Computed values

Task: estimate the DFT (r2SCAN) result for Ti₅In₂Bi (I4/mmm).
Answer: states at the Fermi level 0.64 per eV per atom

Q: What does DFT (r2SCAN) give for CrMn₂Zn (Fm3̄m)?
A: The states at the Fermi level is 0.44 per eV per atom.

Q: What does DFT (r2SCAN) give for La₂IrPd (Amm2)?
A: The states at the Fermi level is 0.53 per eV per atom.

Task: estimate the DFT (r2SCAN) result for Ti₃CoPt₂ (P4/mmm).
Answer: states at the Fermi level 0.84 per eV per atom

Q: What does DFT (r2SCAN) give for KV₁₀S₁₆ (P2/c)?
A: The states at the Fermi level is 0.10 per eV per atom.

Q: What does DFT (r2SCAN) give for Ca₃PdPt (P2₁/c)?
A: The states at the Fermi level is 0.37 per eV per atom.

Q: What does DFT (r2SCAN) give for OsSi2 (C2/m)?
A: The states at the Fermi level is 0.091 per eV per atom.

Q: What does DFT (r2SCAN) give for Sc2MnB6 (Pbam)?
A: The states at the Fermi level is 0.14 per eV per atom.

Q: What does DFT (r2SCAN) give for ZrNi₄Si₂ (P4₂/mnm)?
A: The states at the Fermi level is 0.70 per eV per atom.

Task: estimate the DFT (r2SCAN) result for Sc₃Ni₆P₅ (Pmmn).
Answer: states at the Fermi level 0.54 per eV per atom

Task: estimate the DFT (r2SCAN) result for BaNi₈P₄ (I4/m).
Answer: states at the Fermi level 0.57 per eV per atom

Q: What does DFT (r2SCAN) give for SrPt₃As (P4mm)?
A: The states at the Fermi level is 0.62 per eV per atom.